First-principles data

| crystal | space group | case | functional | remark | formation energy [eV per atom] |
|---|---|---|---|---|---|
| BGaAl$_{2}$Sb$_{4}$ | #8 | - | DFT (PBEsol) | doubtful: it includes the strain energy of another functional's geometry | 0.1 |
| InBAlN$_{3}$ | #156 | - | DFT (PBEsol) | - | -0.5 |
| Hf$_{3}$VS$_{8}$ | #10 | - | DFT-LDA | doubtful: it includes the strain energy of another functional's geometry | -1.5 |
| Bi$_{2}$InSbTe$_{6}$ | - | ultrathin sheet | r2SCAN meta-GGA | - | -0.2 |
| Mo2NbS5Se | - | sheet | SCAN | doubtful: it includes the strain energy of another functional's geometry | -1.0 |
| NaAgPdH$_{4}$ | #131 | - | WC | doubtful: it includes the strain energy of another functional's geometry | 0.0 |
| NbMoCSi | #156 | - | DFT (PBEsol) | - | -0.3 |
| Hf$_{4}$VC$_{5}$ | #166 | - | SCAN | doubtful: it includes the strain energy of another functional's geometry | -1.0 |
| NbPt$_{2}$Te$_{6}$ | #12 | - | DFT (PBEsol) | - | -0.3 |
| InCu$_{7}$O$_{4}$ | #12 | - | DFT (PBEsol) | - | -0.4 |
| CoNiRh$_{4}$S$_{8}$ | #216 | - | MACE-MPA-0 (machine-learned potential) | - | -0.5 |
| Li4SrSe2I2 | P4/mmm | - | DFT (PBEsol) | - | -1.4 |